First-principles data

The (001) surface of CsNbTeO6 (Ima2) was studied in r²SCAN, where its surface energy equals 0.9 J m⁻².